Computed values

r2SCAN+rVV10 run on AgBr3K (R-3c) finished: net magnetic moment = 0.00 μB/atom
r2SCAN+rVV10 run on Ag2Cd3 (P-3m1) finished: net magnetic moment = 0.00 μB/atom